| Crystal | Case | Method | Remark | Total ionization cross section at an incident electron energy of 10 eV [Å²] | Total ionization cross section at an incident electron energy of 12 eV [Å²] | Total ionization cross section at an incident electron energy of 15 eV [Å²] | Total ionization cross section at an incident electron energy of 20 eV [Å²] | Total ionization cross section at an incident electron energy of 30 eV [Å²] | Total ionization cross section at an incident electron energy of 50 eV [Å²] |
|---|---|---|---|---|---|---|---|---|---|
| gaseous GeH3 | name: germyl radical | binary-encounter-Bethe (BEB) theory on G0W0 levels//ωB97X-D3(BJ) | not checked against measurements | 0.186 | 0.480 | 1.36 | 2.73 | 4.41 | 5.25 |
| gaseous WH5 | name: tungsten pentahydride | binary-encounter-Bethe (BEB) theory on G0W0 levels//ωB97X-D3(BJ) | not checked against measurements | 0.106 | 0.440 | 1.94 | 4.25 | 6.82 | 8.31 |
| gaseous TeCl(NEtMe) | name: chloro(ethylmethylamido)tellurium | binary-encounter-Bethe (BEB) theory on G0W0 levels//ωB97X-D3(BJ) | not checked against measurements | 0.669 | 1.68 | 4.21 | 8.85 | 15.1 | 19.7 |
| gaseous SiMeBr2 | name: dibromo(methyl)silicon | binary-encounter-Bethe (BEB) theory on G0W0 levels//ωB97X-D3(BJ) | not checked against measurements | 0.193 | 0.907 | 3.19 | 7.06 | 11.8 | 14.9 |